Within DFT-PBEsol, In substituting for Pd (next to 3 Ga and 6 La) in LaPdGa (P-62m) (16.7% In) is found to have a DOS within ~0.4 eV of EF of 0.629 states/eV per atom. Within vdW-DF-C09, a neutral Mo-site vacancy in Al3Mo2V2 (#166) (simulation box of 28 atoms) is found to have a DOS within ~0.4 eV of EF of 0.641 states/eV per atom. Within DFT-r2SCAN, Bi substituting for P (4-fold site) in Co2ThP2 (#129) (1 out of 12) is found to have a DOS within ~0.4 eV of EF of 0.371 states/eV per atom, a spin polarization around the Fermi energy of 4.65 %, a total spin magnetic moment of the cell of 4.218 μB and a largest local spin magnetic moment μ_spin of 1.003 μB. Hf substituting for Ta in MoW6Ta (#123) (1 out of 4) was studied in DFT-PBEsol, where its DOS within ~0.4 eV of EF equals 0.420 states/eV per atom.